Formula & Space group & Functional & Result \\
\hline
Au$_2$AgMg$_8$ & C2/m, no. 12 & r2SCAN & nearest neighbours (Mg–Au) 2.68 Å; nearest neighbours (Mg–Ag) 2.82 Å \\
Pt$_3$Fe$_3$V$_2$ & Pmmm, no. 47 & r2SCAN & nearest neighbours (Fe–Pt) 2.63 Å; nearest neighbours (V–Fe) 2.63 Å \\
SnPd$_6$Ti & P4/mmm, no. 123 & r2SCAN & nearest neighbours (Pd–Pd) 2.73 Å; nearest neighbours (Ti–Pd) 2.73 Å; nearest neighbours (Pd–Sn) 2.79 Å \\
Co$_4$Sc$_3$As$_4$ & Immm, no. 71 & r2SCAN & nearest neighbours (Co–As) 2.33 Å; nearest neighbours (Sc–As) 2.71 Å \\
GaCoLa$_2$Sb & P4/mmm, no. 123 & r2SCAN+rVV10 & nearest neighbours (Co–Ga) 2.29 Å; nearest neighbours (La–Co) 2.62 Å; nearest neighbours (La–Sb) 3.48 Å \\
Sc2TiPt3 & Immm & r2SCAN & nearest neighbours (Ti–Pt) 2.61 Å; nearest neighbours (Sc–Pt) 2.78 Å \\
UTl$_2$LiSe$_4$ & P2/m, no. 10 & r2SCAN+rVV10 & nearest neighbours (U–Se) 2.66 Å; nearest neighbours (Li–Se) 2.74 Å; nearest neighbours (Tl–Se) 3.22 Å \\
Ir$_3$NiLa$_2$ & R$\bar{3}$m, no. 166 & r2SCAN & nearest neighbours (Ni–Ir) 2.64 Å; nearest neighbours (La–Ir) 3.06 Å \\
UCeK$_2$S$_4$ & P2/m, no. 10 & r2SCAN+rVV10 & nearest neighbours (U–S) 2.83 Å; nearest neighbours (Ce–S) 2.87 Å; nearest neighbours (K–S) 3.19 Å \\
Sn$_3$AlZn$_4$Ba$_2$ & P$\bar{4}$m2, no. 115 & r2SCAN & nearest neighbours (Zn–Sn) 2.72 Å; nearest neighbours (Zn–Al) 2.76 Å; nearest neighbours (Ba–Sn) 3.54 Å \\
LiFrCO$_3$ & P2$_1$/c, no. 14 & r2SCAN & nearest neighbours (C–O) 1.28 Å; nearest neighbours (Li–O) 1.97 Å; nearest neighbours (Fr–O) 3.12 Å \\
Ag3Al & R3 & r2SCAN & nearest neighbours (Ag–Al) 2.58 Å; nearest neighbours (Al–Al) 2.70 Å \\
YPd3In2 & P-3m1 & r2SCAN & nearest neighbours (Pd–In) 2.71 Å; nearest neighbours (Y–Pd) 2.91 Å \\
KScGeS4 & P21/m & r2SCAN+rVV10 & nearest neighbours (Ge–S) 2.17 Å; nearest neighbours (Sc–S) 2.56 Å; nearest neighbours (K–S) 3.02 Å \\
AgMgSrBa & F$\bar{4}$3m, no. 216 & r2SCAN & nearest neighbours (Ba–Ag) 3.59 Å; nearest neighbours (Ba–Mg) 3.59 Å; nearest neighbours (Sr–Mg) 3.59 Å \\
Co$_2$ZrHfSb$_2$ & Pm, no. 6 & r2SCAN & nearest neighbours (Co–Sb) 2.60 Å; nearest neighbours (Hf–Co) 2.61 Å; nearest neighbours (Zr–Co) 2.62 Å \\
CrFeY$_2$O$_6$ & P2$_1$/c, no. 14 & r2SCAN+U & nearest neighbours (Cr–O) 1.98 Å; nearest neighbours (Fe–O) 2.01 Å; nearest neighbours (Y–O) 2.23 Å \\
BePbF$_4$ & Pnma, no. 62 & r2SCAN+rVV10 & nearest neighbours (Be–F) 1.53 Å; nearest neighbours (Pb–F) 2.32 Å \\
MnCr$_2$GeN & I4/mcm, no. 140 & r2SCAN & nearest neighbours (Cr–N) 1.97 Å; nearest neighbours (Mn–N) 2.07 Å; nearest neighbours (Cr–Ge) 2.49 Å \\
SnBaLi$_2$Te$_4$ & I$\bar{4}$2m, no. 121 & r2SCAN+rVV10 & nearest neighbours (Sn–Te) 2.75 Å; nearest neighbours (Li–Te) 2.85 Å; nearest neighbours (Ba–Te) 3.57 Å \\
Sn$_2$Cu$_4$S$_5$ & R$\bar{3}$m, no. 166 & r2SCAN & nearest neighbours (Cu–S) 2.24 Å; nearest neighbours (Sn–S) 2.85 Å \\
Ga$_2$ZnY$_5$ & I4/mcm, no. 140 & r2SCAN & nearest neighbours (Ga–Ga) 2.57 Å; nearest neighbours (Y–Ga) 3.01 Å; nearest neighbours (Y–Zn) 3.19 Å \\
Zn$_4$Mg$_6$Sr & P$\bar{6}$m2, no. 187 & r2SCAN & nearest neighbours (Mg–Zn) 2.66 Å; nearest neighbours (Zn–Zn) 2.75 Å; nearest neighbours (Sr–Mg) 3.52 Å \\
Ga$_{10}$PdSr$_2$ & I4/mmm, no. 139 & r2SCAN & nearest neighbours (Ga–Ga) 2.50 Å; nearest neighbours (Pd–Ga) 2.58 Å; nearest neighbours (Sr–Ga) 3.33 Å \\